DFT results

LDA gives W3AlC2 in P63/mmc (-1.6% uniaxial strain along [0001]) a near-Fermi-level density of states (DOS, window half-width ≈ 0.4 eV) of 0.640 states/eV per atom.
r2SCAN predicts that Ge3Si5Ti8 in #12 (under biaxial strain of -3% in the (100) plane) (remark: doubtful: the average over energy may be far from the value at the Fermi level itself, and can even change the other way) has a near-Fermi-level density of states (DOS, window half-width ≈ 0.4 eV) of 0.500 states/eV per atom.
revPBE predicts that the niobium tungsten oxide NbWO4 in #31 (under biaxial strain of +3.6% in the (001) plane) has a near-Fermi-level density of states (DOS, window half-width ≈ 0.4 eV) of 0.484 states/eV per atom.
PBE gives MnFePtNi9 intermetallic in #156 a near-Fermi-level density of states (DOS, window half-width ≈ 0.4 eV) of 1.092 states/eV per atom, a spin polarisation near the Fermi level of -37.99 % and a maximum local spin moment of 3.247 Bohr magnetons.
LAK predicts that the hafnium niobium nitride Hf5NbN6 in #12 has a near-Fermi-level density of states (DOS, window half-width ≈ 0.4 eV) of 0.262 states/eV per atom.
PBE predicts that CHfMo2N2 in #156 (at 2 GPa) has a near-Fermi-level density of states (DOS, window half-width ≈ 0.4 eV) of 0.478 states/eV per atom.
LAK gives the rhenium molybdenum oxide Re2MoO9 in #65 (remark: doubtful) a near-Fermi-level density of states (DOS, window half-width ≈ 0.4 eV) of 0.287 states/eV per atom.
PBEsol predicts that Pt3In2 intermetallic in #194 (-2.25% uniaxial deformation along [0001], cell otherwise fixed) (remark: doubtful) has a near-Fermi-level density of states (DOS, window half-width ≈ 0.4 eV) of 0.199 states/eV per atom.
r2SCAN predicts that the hafnium niobium oxide Hf3NbO8 in #115 (under biaxial strain of -1.6% in the (110) plane) (remark: doubtful: the average over energy may be far from the value at the Fermi level itself, and can even change the other way) has a near-Fermi-level density of states (DOS, window half-width ≈ 0.4 eV) of 0.257 states/eV per atom.
r2SCAN predicts that the titanium vanadium tungsten nitride TiV2W3N6 in #44 ([001] axis strained uniaxially by -1.5%) has a near-Fermi-level density of states (DOS, window half-width ≈ 0.4 eV) of 0.356 states/eV per atom, an E_strained − E_unstrained of 4.312 meV/atom and an applied uniaxial stress (σ > 0 for tension) of -9.376 GPa.
r2SCAN predicts that Ba4Bi3 in I-43d (+1.5% biaxial strain in the (111) plane, other dimensions held) (remark: doubtful) has a near-Fermi-level density of states (DOS, window half-width ≈ 0.4 eV) of 0.640 states/eV per atom.
PBE gives hercynite (Al2FeO4) (remark: doubtful: the average over energy may be far from the value at the Fermi level itself, and can even change the other way) a near-Fermi-level density of states (DOS, window half-width ≈ 0.4 eV) of 0.395 states/eV per atom.
r2SCAN predicts that TiRuNi2Si8 in Cmmm (at 12 GPa) has a near-Fermi-level density of states (DOS, window half-width ≈ 0.4 eV) of 0.258 states/eV per atom.
LDA predicts that the hafnium zirconium hydride HfZrH4 in #227 has a near-Fermi-level density of states (DOS, window half-width ≈ 0.4 eV) of 0.357 states/eV per atom.
optB86b-vdW gives the tantalum niobium nitride Ta5NbN6 in #189 a near-Fermi-level density of states (DOS, window half-width ≈ 0.4 eV) of 0.114 states/eV per atom.
r2SCAN predicts that the tungsten chromium oxide WCr3O8 in #65 has a near-Fermi-level density of states (DOS, window half-width ≈ 0.4 eV) of 0.184 states/eV per atom, a spin polarisation near the Fermi level of 98.50 % and a maximum local spin moment of 2.636 Bohr magnetons.
r2SCAN predicts that Mo4FeS8 in F-43m has a near-Fermi-level density of states (DOS, window half-width ≈ 0.4 eV) of 0.481 states/eV per atom, a spin polarisation near the Fermi level of 10.49 % and a maximum local spin moment of 3.547 Bohr magnetons.
LDA predicts that C3GeSi3Sn in #156 (at 4 GPa) has a near-Fermi-level density of states (DOS, window half-width ≈ 0.4 eV) of 0.155 states/eV per atom.
PBEsol predicts that Sn2Ge3Si7 in Cm (+1.5% uniaxial strain along [001]) has a near-Fermi-level density of states (DOS, window half-width ≈ 0.4 eV) of 0.194 states/eV per atom, an E_strained − E_unstrained of 2.029 meV/atom and an applied uniaxial stress (σ > 0 for tension) of 1.951 GPa.
PBE gives C5GeSnTi5 in #8 a near-Fermi-level density of states (DOS, window half-width ≈ 0.4 eV) of 0.358 states/eV per atom.
PBEsol predicts that RuCoNi2Si8 in Cm (+3% uniaxial strain along [100]) has a near-Fermi-level density of states (DOS, window half-width ≈ 0.4 eV) of 0.280 states/eV per atom, an E_strained − E_unstrained of 7.203 meV/atom and an applied uniaxial stress (σ > 0 for tension) of 5.655 GPa.
SCAN gives Sr2Pd5Cd5 intermetallic in #187 a near-Fermi-level density of states (DOS, window half-width ≈ 0.4 eV) of 0.389 states/eV per atom.
LDA gives the niobium tungsten molybdenum sulfide NbWMo2S8 in #8 ([010] axis strained uniaxially by -1.2%) (remark: doubtful: the average over energy may be far from the value at the Fermi level itself, and can even change the other way) a near-Fermi-level density of states (DOS, window half-width ≈ 0.4 eV) of 0.239 states/eV per atom.
PBEsol predicts that the hafnium zirconium titanium nitride HfZr2TiN4 in #67 has a near-Fermi-level density of states (DOS, window half-width ≈ 0.4 eV) of 0.349 states/eV per atom and a total energy with respect to the I4/mmm-ordered phase of -6.377 meV/atom.
PBEsol gives the tungsten molybdenum silicide W3MoSi8 in #12 (under biaxial strain of -1.5% in the (001) plane) a near-Fermi-level density of states (DOS, window half-width ≈ 0.4 eV) of 0.124 states/eV per atom, an E_strained − E_unstrained of 10.74 meV/atom and a half-trace of the in-plane stress tensor (compression negative) of -8.760 GPa.
PBEsol gives MoSi2C3 in P3m1 (+1.5% biaxial strain in the (0001) plane, other dimensions held) a near-Fermi-level density of states (DOS, window half-width ≈ 0.4 eV) of 0.345 states/eV per atom, an E_strained − E_unstrained of 8.009 meV/atom and a half-trace of the in-plane stress tensor (compression negative) of 7.610 GPa.
rSCAN predicts that Al4As5In2P in #156 (+5.4% [1-100]/[11-20] shear strain) has a near-Fermi-level density of states (DOS, window half-width ≈ 0.4 eV) of 0.257 states/eV per atom.
PBE gives the tantalum germanide Ta5Ge3 in #140 (under biaxial strain of +0.75% in the (001) plane) a near-Fermi-level density of states (DOS, window half-width ≈ 0.4 eV) of 0.394 states/eV per atom, an E_strained − E_unstrained of 2.065 meV/atom and a half-trace of the in-plane stress tensor (compression negative) of 2.581 GPa.
PBE gives the molybdenum tungsten selenide MoW2Se9 in #65 a near-Fermi-level density of states (DOS, window half-width ≈ 0.4 eV) of 0.814 states/eV per atom.
PBEsol gives the hafnium zirconium vanadium oxide HfZr2VO8 in #38 (remark: doubtful: the average over energy may be far from the value at the Fermi level itself, and can even change the other way) a near-Fermi-level density of states (DOS, window half-width ≈ 0.4 eV) of 0.180 states/eV per atom.
PBE predicts that FePt2Ni9 intermetallic in #65 has a near-Fermi-level density of states (DOS, window half-width ≈ 0.4 eV) of 1.287 states/eV per atom, a spin polarisation near the Fermi level of -56.03 % and a maximum local spin moment of 2.920 Bohr magnetons.
PBE gives the iron cobalt sulfide FeCo3S8 in #148 (under biaxial strain of -1% in the (0001) plane) a near-Fermi-level density of states (DOS, window half-width ≈ 0.4 eV) of 0.467 states/eV per atom, a spin polarisation near the Fermi level of 51.97 %, a maximum local spin moment of 0.814 Bohr magnetons, an E_strained − E_unstrained of 2.152 meV/atom and a half-trace of the in-plane stress tensor (compression negative) of -2.519 GPa.